First-principles data

Task: estimate the DFT-PBEsol result for Ti2InC MAX phase (ε_[11-20] = +0.75%, uniaxial).
Answer: mean atomic volume 15 Å³ per atom

Q: What does DFT-PBE give for BeHgZn2Te4 (C2)?
A: The calculated E_gap is 1.1 eV.